DFT results

According to r2SCAN+rVV10, a gain peak (mostly the O-H stretch of weakly hydrogen-bonded OH bonded to Si; the higher in wavenumber of 2 such) in the infrared difference spectrum (after less before, reacting groups only, field normal to the surface, 20 cm-1 line width) of the step Ta-O-H* + HfCl4 → Ta-O-HfCl3* + HCl (earlier: TaCl5 binds at O-H and loses Cl as HCl, then H2O replaces the grafted group's Cl with OH, releasing HCl (four times)) on α-cristobalite SiO2(101) with a single-silanol density of 4.9 nm⁻² (1.6 nm² cell) (remark: not checked against measurements; the product may have lower forms) has an infrared intensity gained (per cell, as that of one line of the same height) of 77 km/mol.